compound & space group & system & functional & remark & ionization potential [eV] \\
\hline
BaAs2P & C2/m & (001) surface, 13.5 Å film & HSEsol & - & 4.14 \\
monoclinic PtSSe & Cm & two-dimensional structure, 2-layer stack & rVV10 & doubtful & 5.31 \\
rhombohedral IrRbTe₂ & R3̄m & (112̄0)-oriented surface, 8.2 Å thick layer & r²SCAN & - & 3.40 \\
orthorhombic BiAg₂SbSe₄ & Imma & (110)-oriented surface, 14.3 Å thick layer & PBEsol & - & 4.28 \\